First-principles data

monoclinic YSb<sub>3</sub>Se<sub>6</sub> in P2<sub>1</sub>/m
functional: r2SCAN+rVV10
minimum Sb–Se interatomic distance: 2.60 Å
minimum Y–Se interatomic distance: 2.91 Å

tetragonal Al<sub>3</sub>MgCa in I-4m2
functional: r2SCAN
remark: metallic, and in good metals electrons carry most of the heat
B/G ratio: 1.33
longitudinal sound velocity: 7.09 km s⁻¹
speed of sound (transverse waves): 4.34 km s⁻¹
average sound velocity: 4.79 km s⁻¹
Debye temperature T<sub>D</sub>: 507 K
minimum lattice thermal conductivity: 1.1 W/m·K

tetragonal AlNi<sub>9</sub>Hf<sub>2</sub> in P4/mmm
functional: r2SCAN
Al quadrupolar coupling magnitude: 0.619 MHz
highest Al NQR frequency: 0.186 MHz

orthorhombic Rh<sub>2</sub>BaB<sub>2</sub> in Fddd
functional: r2SCAN
elastic constant C<sub>44</sub>: 58.1 GPa
elastic constant C<sub>55</sub>: 69.2 GPa
elastic constant C<sub>66</sub>: 60.7 GPa